First-principles data

Tb5Zn2Sb in No. 140 by r²SCAN → formation energy -0.6 eV/atom
Hf2Ni2Si3 in C2/m by r²SCAN → formation energy -0.6 eV/atom
Y2Co2Zn in No. 71 by GGA-PBEsol → formation energy -0.3 eV/atom
Li2Ge2O5 in No. 37 by HSE → formation energy -1.9 eV/atom